DFT results

We ran r²SCAN on PtRhVZn in #119 and found that its net moment is 0.2 μB per atom.

We ran BLYP on CoNi₄Pd in #65 (+2.25% (001) biaxial strain) and found that its density of states within about 0.2 eV of the Fermi level is 1.428 states/eV per atom, its spin polarisation near the Fermi level is -79.68 % and its largest spin moment on one atom is 1.813 μB.

We ran PBEsol+DMFT on Se₄V in #124 and found that its theoretical band gap is 0.0 eV.

When HfZr3O8 in P1 is calculated with LDA (remark: doubtful: it includes the strain energy of another functional's geometry), the energy of formation is -3.9 eV per atom.

We ran HSE06 on BaCl₄ in #2 and found that its theoretical smallest direct gap is 4.153 eV.

When BaCd₂O₃ in #164 is calculated with PET-OMAD-S (machine-learned potential), the volume is 15 Å³ per atom.

We ran r2SCAN+rVV10 on BiFe₂O₈Sb in #71 (ε_[100] = +0.8%, uniaxial) and found that its largest spin moment on one atom is 4.046 μB, its energy relative to the unstrained cell is 0.659 meV/atom and its uniaxial stress, positive in tension is 2.291 GPa.

We ran r²SCAN on Ba₃OSi in #74 (remark: doubtful: the gap is so narrow that the bands may be inverted) and found that its hole mass (harmonic mean over directions) is 0.206 m_e.

We ran PBEsol on CN₂Zn in #166 (remark: doubtful) and found that its hole mass (harmonic mean over directions) is 0.870 m_e.

When Ag₂CaGaS₄ in #121 (lattice fixed to that of SrAg₂GaS₄) is calculated with r²SCAN, the mean distance to the nearest neighbour is 2.440 Å and the mean distance from the Ca site to its 8 nearest neighbours is 3.143 Å.

When Al₃InP₃Sb in #25 (-3% (001) biaxial strain) is calculated with PBEsol, the energy relative to the unstrained cell is 14.94 meV/atom and the mean in-plane stress, positive in tension is -3.413 GPa.

When Na₆Po₂Te in #71 is calculated with PET-MAD-S 1.6 (machine-learned potential), the volume is 34 Å³ per atom.

We ran HSE06 on Cl₂KRb in #166 and found that its theoretical smallest direct gap is 6.288 eV.

We ran PBEsol on Cs2I5Cl in R-3m and found that its energy of formation is -1.0 eV per atom.

When MgO₂Zn in #115 (-4.5% (001) biaxial strain) is calculated with r²SCAN, the energy relative to the unstrained cell is 19.76 meV/atom and the mean in-plane stress, positive in tension is -6.103 GPa.

We ran PET-OMat-S (machine-learned potential) on Ni2Cu in P-3m1 and found that its volume is 11 Å³ per atom.

When AuBrI₅Na₂Y in #1 is calculated with HSE06, the theoretical smallest direct gap is 3.553 eV.

When γ-GeMg₂O₄ (under 6 GPa pressure) is calculated with PET-OMat-S (machine-learned potential), the lowest optical phonon at the zone centre (negative if imaginary) is 204.4 cm⁻¹, the mean lattice thermal conductivity at 300 K is 39.51 W/(m K) and the mean lattice thermal conductivity at 300 K with a single isotope of each element is 41.69 W/(m K).

We ran PBEsol on Ta9Sn2Pb in C2/m (-1.2% biaxial strain in the (100) plane) and found that its density of states within about 0.4 eV of the Fermi level is 0.701 states/eV per atom, its energy relative to the unstrained cell is 3.218 meV/atom and its mean in-plane stress, positive in tension is -1.883 GPa.

When C₃Ti₂V in #164 is calculated with mBEEF, the density of states within about 0.2 eV of the Fermi level is 0.325 states/eV per atom.

When BaMg2Sb2O8 in R-3 is calculated with HSE06, the theoretical smallest direct gap is 3.998 eV.

When Ag₂S₂Sr in #141 (ε_[110] = -1%, uniaxial) is calculated with HSE06, the theoretical band gap is 3.0 eV.

We ran PBEsol on Ca₂MgPt₂ in #71 and found that its electron-phonon coupling constant λ is 0.201 and its electrons' mean free path at 300 K is 17.31 nm.

When I₂NiSe₆ in #2 is calculated with r2SCAN+rVV10, the highest zone-centre vibration of the computed cell is 283.8 cm⁻¹.